First-principles data

Pt(001) bonded to ZrO2(101) (tetragonal zirconia structure) by r2SCAN+rVV10 (remark: this method failed a lab check: a work of adhesion's change between two substrates) -> interface separation energy 1.39 J/m^2, adhesion energy Wad (capped at twice the metal's surface energy) 1.39 J/m^2, θc 116 deg
Zn0.625Mg0.375S/ZnSe0.9375Te0.0625 heterojunction, (001) orientation, at the in-plane lattice constant of ZnSe0.9375Te0.0625 by HSE06+SOC -> conduction band offset of ZnSe0.9375Te0.0625 with respect to Zn0.625Mg0.375S -0.276 eV, valence band offset of Zn0.625Mg0.375S with respect to ZnSe0.9375Te0.0625 -0.962 eV, computed band gap Eg of Zn0.625Mg0.375S 3.42 eV, computed band gap Eg of ZnSe0.9375Te0.0625 2.18 eV